DFT results

Formula	System	Functional	Remark	E_rel (perovskite reference) [meV per formula unit]
DyAlO3 (ilmenite type)	at zero stress	r2SCAN+rVV10	not checked against measurements; the ilmenite-type cell's phonons weren't tested	1032.7